Computed values

monoclinic hafnium dioxide in P21/c, No. 14, strontium–hydrogen defect pair (Sr_Hf–H_i), spin state with total moment 0 μB for defect charge +1 and 1 μB for defect charge 0 by DD-r²SCAN (remark: one charge is never the lowest (negative U); the host also self-traps holes; from an extrapolated curve; such barriers missed their lab check, and real ones can be far lower) -> classical capture barrier from the configuration-coordinate curves (hole capture at charge 0) 0.31 eV, Marcus capture barrier (hole capture at charge 0) 0.41 eV